First-principles data

gaseous PtBr2, name: platinum dibromide
functional: ωB97M-V//ωB97X-D3(BJ)
GS spin multiplicity: 3

clean amorphous InGaZnO4 surface, N atom (bonded to N, and to Zn of the surface) of intact adsorbed N2O, coverage 0.86 per nm²
functional: HSE06 ΔSCF on r2SCAN+rVV10 geometries
remark: its lab check passed, but had no case like this; one small patch, and a learned potential made the glass; less sure, as electrons probably drifted into a level that the hole pulls down
N 1s core-level binding energy (CLBE, from the surface's pre-adsorption vacuum level, aligned to one measured peak): 408.53 eV

amorphous In-Ga-Zn oxide (In:Ga:Zn = 4:2:3), Ga atom (bonded to 4 O; 2.79 Å from the defect) at interstitial H (charge -1; as H on metal; nearest metals In at 1.8 Å, In at 2.0 Å, Ga at 2.8 Å, Zn at 3.3 Å and Zn at 3.4 Å)
functional: LAK on r2SCAN geometries
remark: such values missed their lab check; a learned potential made the glass; usually not the lowest form at this charge; includes a lasting rearrangement of the glass
⁷¹Ga quadrupole coupling constant (C_Q): -16.0 MHz

the reaction BHCl* → BCl* + H* on Ni(111)
functional: r2SCAN+rVV10//rev-vdW-DF2
remark: the same calculation in rev-vdW-DF2 missed its lab check
activation energy from the adsorbed reactant: 0.07 eV

clean (110) facet of W, reaction [C2H5O]* + MoCl5 → Cl* + [C2H5O]MoCl4 at a full inhibitor layer of ethanol (bound by EtOH → C2H5O* + ½ H2; 6.7 per nm²), 1.48 nm² cell, gas at 10 Pa
functional: transition-state theory on optB88-vdW//r2SCAN+rVV10
remark: not checked against measurements; a lower path may exist; each molecule is taken to wait as the bound ion; from a constrained structure, not a true saddle; other bonds change too; the adsorbed precursor is ionized, so this holds only at about one per cell; the separated products may be too high; with estimated vibrations
base-10 logarithm of the per-site net rate in s⁻¹ at 250 °C, assuming no competing reactions: -5.9
base-10 logarithm of the per-site net rate in s⁻¹ at 400 °C, assuming no competing reactions: -2.1
base-10 logarithm of the per-site net rate in s⁻¹ at 550 °C, assuming no competing reactions: -1.3

short-circuited capacitor of (001)-oriented monoclinic Hf0.5Zr0.5O2 (space group P21/c) with (0001)-oriented ruthenium electrodes, 8 cation planes thick, ordered alloy, clamped to the polar phase's lattice, twofold axis a along the polar phase's long axis, hcp Ru strained to fit the film, abrupt single-domain model
functional: r2SCAN+rVV10
remark: the same calculation in HSE06 missed its lab check; the electrode is strained by up to 5.9%
mean electron SBH of the two contacts: 1.26 eV
ΦBp (mean of top and bottom interfaces): 3.08 eV

molybdenum disilicide in I4/mmm, substrate-free layer, 1.78 nm thick, parallel to the (101) plane, 18 atomic layers, both faces Si-terminated and cut 0.99 Å above the next Mo layer, 300 K, current along [010]
functional: PBEsol on rescaled r2SCAN geometries
remark: not checked against measurements
ballistic-limit G/W: 8.19 G₀/nm
Sharvin conductance per unit area: 0.358 ×10¹⁵ S/m²
ballistic conductance per area normalized to the bulk value: 3.04
CRTA conductivity divided by the bulk value at identical τ: 2.07

PO adsorbed on the (111) facet of CoSi2 with Si as the terminating layer
functional: RPBE//rev-vdW-DF2
remark: the same calculation in rev-vdW-DF2 missed its lab check
E_form (ref. H2O(g), PH3(g), H2(g)): -0.61 eV

α-arsenic selenide, In replacing As (In_As), on the 4e site with 3 Se neighbours at a mean 2.42 Å
functional: HSE06
remark: a further charge may be stable; a charge may not be stable; a lower state may be missing
lowest value of q among the stable charge states: -2 e

diamond cubic silicon in Fd-3m, substitutional Sc atom (Sc_Si), charge 0, spin 1/2, about Cs symmetry, nucleus: Sc with 4 Si at 2.61 to 2.67 Å, part of the defect, 2.67 Å from the atom with the most spin
functional: PBEsol on HSE06 geometries
remark: transition-metal guests' couplings missed their lab check; sensitive to the k-mesh; rough, as it's sensitive to the k-mesh
Fermi contact hyperfine coupling of ⁴⁵Sc: 5.53 MHz
anisotropic hyperfine constant b of ⁴⁵Sc (A∥ = a + 2b): 13.2 MHz

niobium monocarbide in Fm-3m, Ru replacing Nb (Ru_Nb)
functional: optB86b-vdW on r2SCAN geometries
remark: not checked against measurements
Ru impurity formation energy, referenced to bulk Ru and bulk Nb: 3.22 eV

reaction Me-amd* → CH3NC(CH3)NCH2* + H* on Al/Sc-terminated Al3Sc(111), Me-amd: N,N'-dimethylacetamidinate
functional: optB88-vdW//rev-vdW-DF2
remark: the same calculation in rev-vdW-DF2 missed its lab check
activation energy from the adsorbed reactant: 1.05 eV

an interstitial O2 molecule in amorphous In-Ga oxide (In:Ga = 1:2), at a site beside a void where it rests at charge 0 as a triplet O2 molecule, with O bonded to Ga at 2.26 Å, and O bonded to no metal
functional: HSE06
remark: a learned potential made the glass; not checked against measurements, and a related check on crystals missed; one site in one model
charge-state transition level (0/−2) under the CBM: 0.85 eV
charge-state transition level (0/−1) under the CBM: 1.27 eV
charge-state transition level (−1/−2) under the CBM: 0.44 eV

organosilicate glass (SiCOH) with one methyl group to three Si (modelled as Si30C10O55H30), one H2 molecule, at one cell's bottleneck, centred 2.01 Å from the nearest atom of the undisturbed glass, closest contact H to H 2.19 Å
functional: r2SCAN+rVV10
remark: the glass is a bond-switching model
hopping distance for the barrier crossing: 6.2 Å
maximum net displacement of a glass atom in the jump over the barrier: 0.1 Å
energy barrier for that single jump from its higher-energy side at coarser settings: 0.13 eV
energy barrier for that single jump from its lower-energy side at coarser settings: 0.14 eV

gaseous Sr(NH2)2
functional: PBE0-D3(BJ)
electric dipole moment: 5.27 D
energy of the highest-lying occupied molecular orbital: -5.23 eV
calculated HOMO/LUMO gap, ΔEH-L: 3.87 eV
E_ZPVE: 120.3 kJ mol⁻¹
standard absolute molar entropy, 298 K: 328 J/(mol K)
harmonic wavenumber of the strongest infrared band: 446 1/cm

gaseous ZrBr, name: zirconium monobromide
functional: r2SCAN-D4//ωB97X-D3(BJ)
remark: a ground state's spin is unsure
vertical IE: 6.72 eV